First-principles data

Task: estimate the r²SCAN result for Ba7 F2 H12 (P-6, hexagonal).
Answer: splitting of the top two valence bands 0.00 eV

Q: What does r²SCAN give for F2 Ge2 Mn1 Te2 (P-4m2, tetragonal)?
A: The convex hull distance ΔE_hull is 435 meV atom⁻¹, the crystal binding energy relative to isolated atoms is 3.31 eV per atom, the ρ_calc is 5.61 g cm⁻³ and the E_form (SOC) is -0.837 eV per atom.

Q: What does r2SCAN+U give for Ba3CrNb2O9 (P-3m1)?
A: The Nb–O nearest-neighbor distance is 1.99 Å, the Cr–O nearest-neighbor distance is 2.03 Å and the Ba–O nearest-neighbor distance is 2.85 Å.

Task: estimate the r²SCAN result for B1 Ir1 Mg1 (P-6m2, hexagonal).
Answer: L* 72, color coordinate a* 11, color parameter b* -8 and C* value in CIELAB color space 14

Q: What does r²SCAN give for Mg6 S8 Sc1 (Fm-3m, cubic)?
A: The R(450 nm) is 14 %, the R(550 nm) is 11 %, the R(633 nm) is 9 % and the R(650 nm) is 8 %.

Task: estimate the r²SCAN result for La2MgRh4Sb3 (P-4m2).
Answer: electric field gradient Vzz at La 4.20 ×10²¹ V/m², ηQ(La) 0.48, modulus of the lanthanum nuclear quadrupole coupling e²Qq/h 20.9 MHz, frequency of the uppermost La NQR line 4.38 MHz, electric field gradient Vzz at Mg 0.58 ×10²¹ V/m² and ηQ(Mg) 0.00

Task: estimate the r2SCAN+rVV10 result for C32H24Br4N8O10Zn (P-1, triclinic).
Answer: Zn–O nearest-neighbor distance 2.09 Å

Task: estimate the r²SCAN result for Si1 V1 Zr1 (P4/nmm, tetragonal).
Answer: bulk modulus (K) 153 GPa

Q: What does r2SCAN+rVV10 give for Br1 Cl6 Rb2 V1 (C2, monoclinic)?
A: The magnetic moment is 0.00 μ_B/atom.

Task: estimate the r²SCAN result for Ba2 Ga6 Pt1 Rh1 (R-3m, rhombohedral).
Answer: Drude plasma energy ħΩ_p 2.33 eV, vF,rms 3.44 ×10⁵ m/s, product of electrical resistivity ρ and carrier mean free path λ 33.8 ×10⁻¹⁶ Ω m², minimum unscreened plasma frequency 2.20 eV, ωp,max 2.40 eV and resistivity × MFP along the best axis 33.7 ×10⁻¹⁶ Ω m²

Q: What does r²SCAN give for Fe1 Ta6 W5 (Immm, orthorhombic)?
A: The Fe spin moment magnitude (with SOC) is 1.68 μB.

Q: What does r²SCAN give for Ba2 La1 Nb1 O6 (R-3, rhombohedral)?
A: The electron DOS mass mde is 2.9 m_e, the effective density of states for electrons at T = 300 K is 1.3e+20 cm^-3, the energy offset of the second conduction band from the first is 0.09 eV, the mh is 3.0 m_e, the mdh* is 11 m_e and the effective DOS Nv (T = 300 K) is 8.9e+20 cm^-3.

Q: What does r²SCAN give for Cu2 Pd2 Pt5 (C2/m, monoclinic)?
A: The R(450 nm) is 66 %, the R(550 nm) is 71 %, the R(633 nm) is 74 % and the R(650 nm) is 74 %.

Q: What does r²SCAN give for Mg4 Pd5 Sb4 (R3m, rhombohedral)?
A: The ρλ figure of merit along the worst transport axis is 28.2 ×10⁻¹⁶ Ω m².

Q: What does r2SCAN shifted to the HSE06 gap give for Co1 Rb1 Se3 Ti1 (P21/m, monoclinic)?
A: The long-wavelength refractive index is 3.18, the high-frequency dielectric constant is 10.1, the real refractive index (589 nm) is 3.09, the zero-frequency electronic birefringence Δn(0) is 1.063, the Δn at 589 nm is 0.619 and the threshold energy for direct absorption of 1 per micrometer is 0.94 eV.

Q: What does r2SCAN+U give for Co1 O5 Ra3 (I4/mcm, tetragonal)?
A: The calculated bandgap energy is 0.89 eV.

Task: estimate the r²SCAN result for Sc3Ru2Cu (Cmmm).
Answer: average volume per atom 16.5 Å³ per atom

Q: What does r2SCAN+rVV10 give for C6HCl6N (Pbcm, orthorhombic)?
A: The ΔEf is -0.11 eV per atom.

Task: estimate the r²SCAN result for Au1 Nb1 Ta1 (P21/m, monoclinic).
Answer: interband imaginary permittivity ε″ at 3 eV 16 and interband imaginary permittivity ε″ at 5 eV 12

Task: estimate the r²SCAN result for Y3RuIn5 (P-62m).
Answer: compression modulus 74 GPa

Task: estimate the r²SCAN result for LiNi3Ge (Cmcm).
Answer: unscreened Drude plasma energy 4.77 eV, smallest eigenvalue of the unscreened plasma frequency tensor 4.14 eV, lowest plasmon energy 17.14 eV, quasi-static Q_LSPR (−ε1/ε2) at 633 nm 0.38, solar-weighted absorptance of an optically thick sample 36 % and visible light transmittance of a 10 nm film 28 %

Q: What does r2SCAN shifted to the HSE06 gap give for Ca2 O6 W1 Zn1 (C2/m, monoclinic)?
A: The RI at 589 nm (along b) is 2.13, the refractive index at 589 nm in a direction 27° from the a axis is 2.15 and the index of refraction at 589 nm for light polarized 62° from the c-axis is 2.16.

Q: What does r²SCAN give for Ce2 Mg17 Ru4 (I-42m, tetragonal)?
A: The DOS at EF is 0.44 per eV per atom.

Task: estimate the r²SCAN result for Au1 La2 Pd1 (P21/m, monoclinic).
Answer: elastic stiffness C11 82.6 GPa, elastic stiffness C12 70.9 GPa, elastic stiffness C13 60.4 GPa, elastic stiffness C22 85.7 GPa, elastic stiffness C23 57.5 GPa and elastic stiffness C33 82.9 GPa

Task: estimate the r²SCAN result for Ac3 I2 O10 (I4/mmm, tetragonal).
Answer: density of states at the Fermi level with spin-orbit coupling 0.12 per eV per atom

Q: What does r²SCAN give for Hf1 Rh5 Ti4 (P4/mmm, tetragonal)?
A: The interband imaginary permittivity ε″ at 3 eV is 18 and the interband imaginary permittivity ε″ at 5 eV is 13.

Task: estimate the r²SCAN result for As1 B1 Mg2 Pd6 (P-1, triclinic).
Answer: volume-specific absorption cross-section σ_abs/V of a small sphere in H₂O (400–700 nm) 19 μm²/μm³ and volume-specific absorption cross-section σ_abs/V of a small sphere in H₂O (700–1350 nm) 5.7 μm²/μm³

Task: estimate the r²SCAN result for the 119Sn Mössbauer spectrum of Pt6SnBi (P4/mmm).
Answer: δIS (Sn, rel. to CaSnO3 or SnO2) 1.33 mm/s, Sn quadrupole splitting 0.26 mm/s, electric field gradient Vzz at Sn -3.19 ×10²¹ V/m² and ηQ(Sn) 0.00

Task: estimate the r²SCAN result for Pr2AuP2O (C2/m).
Answer: ρ_calc 7.47 g cm⁻³

Task: estimate the r2SCAN+rVV10 shifted to the HSE06 gap result for C11H9BrN4S (Pc, monoclinic).
Answer: long-wavelength refractive index 1.88, high-frequency dielectric constant 3.54, real refractive index (589 nm) 1.96, zero-frequency electronic birefringence Δn(0) 0.522, Δn at 589 nm 0.624 and νd 14

Task: estimate the r²SCAN result for Bi2 Li3 Tb1 (P-3m1, trigonal).
Answer: interband imaginary permittivity ε″ at 0.5 eV 0.19, interband imaginary permittivity ε″ at 0.75 eV 0.05, interband imaginary permittivity ε″ at 1 eV 0.62, interband imaginary permittivity ε″ at 1.25 eV 5.9, interband imaginary permittivity ε″ at 1.5 eV 13 and interband imaginary permittivity ε″ at 2 eV 16

Task: estimate the r2SCAN + SOC result for B1 F6 In1 Sr1 (P1, triclinic).
Answer: spin splitting ΔEVB 2 meV, spin-splitting energy ΔE (CB) 0.00 meV and spin-splitting strength α in the conduction band 0.11 eV Å